Simulation summary

Compound & Symmetry & System & Theory & Remark & Formation energy [eV] \\
\hline
Sr$_{2}$CaPbTe$_{4}$ & P2/m & neutral Pb vacancy, pure-element reservoirs, 32-atom supercell & DFT (LDA) & doubtful: it includes the strain energy of another functional's geometry & 3.24 \\
W2RuCuAl4 & Pmm2 & neutral Cu-on-W antisite (14-fold site), 32-atom cell, from the pure elements & DFT (r2SCAN) & - & -0.37 \\
Ag$_{2}$CuAl & P2/m & neutral Al vacancy, pure-element reservoirs, 32-atom supercell & DFT (r2SCAN) & - & 1.18 \\
In$_{4}$Ga$_{4}$SSe$_{7}$ & Cm & neutral In vacancy (site 2 of 4), pure-element reservoirs, 48-atom supercell & PET-OMat-S+D3(BJ) (machine-learned potential) & - & 2.01 \\
La6Bi3SbTe2 & C2/m & neutral La vacancy (next to 3 Bi and 3 Te), 36-atom cell, from the pure elements & r2SCAN+D3(BJ) & doubtful: it includes the strain energy of another functional's geometry & 3.00 \\
W$_{2}$TiMoS$_{8}$ & Pmm2 & neutral S vacancy (next to 1 Mo and 2 W), pure-element reservoirs, 24-atom supercell & r2SCAN+SOC & doubtful: it includes the strain energy of another functional's geometry & 3.35 \\
SrAg8Ga4 & C2/m & neutral Ag vacancy (10-fold site), 26-atom cell, from the pure elements & rev-vdW-DF2 & doubtful: it includes the strain energy of another functional's geometry & 0.51 \\
Cs$_{2}$SrMnBr$_{6}$ & P$\bar{3}$m1 & neutral Cs vacancy, pure-element reservoirs, 30-atom supercell & MACE-MPA-0 (machine-learned potential) & - & 3.17 \\
HfZr$_{2}$N$_{3}$ & P$\bar{6}$m2 & neutral Zr-on-Hf antisite, pure-element reservoirs, 48-atom supercell & DFT (PBEsol) & - & -0.06 \\
In$_{3}$Al$_{3}$P$_{2}$As$_{4}$ & P3m1 & neutral In-on-Al antisite (next to 4 P), pure-element reservoirs, 48-atom supercell & DFT (LDA) & doubtful: it includes the strain energy of another functional's geometry & 0.48 \\
Hf$_{3}$Rh$_{2}$In$_{3}$ & P31m & neutral Hf-on-Rh antisite, pure-element reservoirs, 48-atom supercell & DFT (PBEsol) & - & 3.43 \\
NbIrNi$_{4}$ & F$\bar{4}$3m & neutral Nb-on-Ir antisite, pure-element reservoirs, 24-atom supercell & DFT (r2SCAN) & doubtful: it includes the strain energy of another functional's geometry & 0.15 \\
Sr$_{3}$Ga$_{3}$N$_{5}$ & P$\bar{1}$ & neutral N vacancy (site 2 of 5), pure-element reservoirs, 44-atom supercell & r2SCAN+D3(BJ) & - & 2.70 \\
Cs2PdSeTe & Imm2 & neutral Cs interstitial, 35-atom cell, from the pure elements & N12 & doubtful: it includes the strain energy of another functional's geometry & 1.39 \\
K$_{2}$SrNiN$_{6}$O$_{12}$ & Fm$\bar{3}$ & neutral K vacancy, pure-element reservoirs, 44-atom supercell & DFT (r2SCAN) & - & 4.21 \\
Zr$_{6}$FeSi$_{2}$ & P31m & neutral Zr vacancy (14-fold site), pure-element reservoirs, 27-atom supercell & DFT (PBEsol) & - & 2.93 \\